{"formula": "MnCo2Al4", "sg": "R-3m", "case": "(01-12) surface, ending in half a plane of Mn over Al", "xc": "DFT (r2SCAN)", "shift of the outer Mn atoms toward the vacuum, relative to the slab midplane [Å]": -0.12}
{"formula": "RhY3Si2(001) slab", "sg": "Pnma, no. 62", "case": "Y termination above Si", "xc": "DFT (r2SCAN)", "shift of the outer Y atoms toward the vacuum, relative to the slab midplane [Å]": -0.09}
{"formula": "φ-AgIn2", "sg": "I4/mcm", "case": "(101) surface, ending in In over Ag", "xc": "DFT (r2SCAN)", "shift of the outer In atoms toward the vacuum, relative to the slab midplane [Å]": 0.08}
{"formula": "Sr3Ge2B6O16(010) slab", "sg": "P-1, no. 2", "case": "Sr termination above O", "xc": "DFT (r2SCAN)", "shift of the outer Sr atoms toward the vacuum, relative to the slab midplane [Å]": -0.39}